| compound | functional | remark | activation energy from the adsorbed reactant [eV] |
|---|---|---|---|
| NH2NH(a) → NHNH(a) + H(a) on the Ru(10-15) facet | optB88-vdW//rev-vdW-DF2 | the same calculation in rev-vdW-DF2 missed its lab check | 0.87 |